Computed values

an O vacancy near the interface of amorphous Al2O3 on amorphous In3GaZn2O8, 3.2 Å into the amorphous Al2O3 from interface 1, at a site bonded to 3 Al by HSE06 (remark: one site in one model; one charge is only metastable; this method missed its lab check) → (+1/0) charge transition level above the VBM of amorphous In$_3$GaZn$_2$O$_8$ 2.69 eV, separation between the amorphous In$_3$GaZn$_2$O$_8$ conduction-band edge and the +1/0 trap level, E$_C$ − E$_t$ -0.42 eV, (+1/0) charge transition level above the VBM of amorphous Al$_2$O$_3$ 2.67 eV, separation between the amorphous Al$_2$O$_3$ conduction-band edge and the +1/0 trap level, E$_C$ − E$_t$ 2.77 eV
an O vacancy near the interface of amorphous HfO2 on amorphous In3GaZn2O8, 0.5 Å into the amorphous In3GaZn2O8 from interface 2 by TASK (remark: one site in one model; one charge is only metastable; the glass itself may hold the carrier; the defect moves or rebonds away from this site; a lower structure may be missing; the same calculation in HSE06 missed its lab check) → (+2/0) charge transition level above the VBM of amorphous In$_3$GaZn$_2$O$_8$ 2.50 eV